| crystal | space group | theory | result |
|---|---|---|---|
| CaAgO2 | C2/m | DFT-r2SCAN | G_VRH 47.55 GPa; Hill-averaged Young's modulus 124.1 GPa; ω_max(Γ) of the simulation cell 466.0 cm-1; isotropic Poisson ratio (VRH) 0.305; vL (polycrystal) 5.509 km s⁻¹; transverse acoustic velocity vT in polycrystalline form 2.916 km s⁻¹ |
| Ta2W3Mo4 | P-3m1 | MACE-MPA-0 (machine-learned potential) | G_VRH 126.4 GPa; Hill-averaged Young's modulus 336.7 GPa; stiffness matrix element C11 494.3 GPa; stiffness matrix element C12 244.2 GPa; stiffness matrix element C13 267.3 GPa; stiffness matrix element C33 467.2 GPa |
| CaIrMnSi2 | I-4m2 | PET-OMat-S (machine-learned potential) | G_VRH 67.65 GPa; Hill-averaged Young's modulus 169.4 GPa; stiffness matrix element C11 204.8 GPa; stiffness matrix element C12 64.49 GPa; stiffness matrix element C13 78.68 GPa; stiffness matrix element C33 173.4 GPa |
| Ag2Au2TeSe | Cmm2 | MACE-MPA-0+D3(BJ) (machine-learned potential) | G_VRH 12.36 GPa; Hill-averaged Young's modulus 33.23 GPa; ω_max(Γ) of the simulation cell 218.8 cm-1; isotropic Poisson ratio (VRH) 0.344; vL (polycrystal) 2.398 km s⁻¹; transverse acoustic velocity vT in polycrystalline form 1.170 km s⁻¹ |